crystal; case; method; remark; Ru-C distance (bond that the reaction breaks) [Å]; Ru-C Mayer bond order (bond that the reaction breaks); Si-N distance (bond that the reaction breaks) [Å]; Si-N Mayer bond order (bond that the reaction breaks); Ru-N distance (bond that the reaction forms) [Å]; Ru-N Mayer bond order (bond that the reaction forms)
transition state of the gas-phase reaction Ru(C2H5)Cp(CO)2 + Si(NH2)4 → Ru(C2H5)(NH2)(CO)2 + Si(NH2)3(cyclo[CHCHCHCHCH]); "singlet path, step 2 of 2; second reactant: a molecular model of an amino group; surface modeled: silicon nitride"; ωB97X-D3(BJ); another of the model's groups binds in the highest saddle, which may lie too low; 2.47; 0.54; 2.74; 0.17; 2.11; 0.61